Task: estimate the r²SCAN result for AgH2OCl (Pmma, orthorhombic) (biaxial ε∥ = -1%, (001) plane).
Answer: onset of strong absorption (10 per μm) 4.410 eV, reflectance at 589 nm 9.271 %, refractive index at 589 nm 1.876, extinction coefficient at 589 nm 0.002, refractive index at 193 nm 1.971 and extinction coefficient at 193 nm 0.560

Task: estimate the r²SCAN result for TaMoCo5Cu (P4/mmm).
Answer: magnetic moment 0.1 μB/atom

Q: What does LDA give for Ca2AuO2Cl (R-3m, rhombohedral) (+2% biaxial strain parallel to (0001), zero out-of-plane strain)?
A: The energy relative to the unstrained cell is 7.318 meV/atom and the mean in-plane stress, positive in tension is 3.180 GPa.

Q: What does GAM give for PbVF6 (R-3m)?
A: The calculated band gap is 0.0 eV.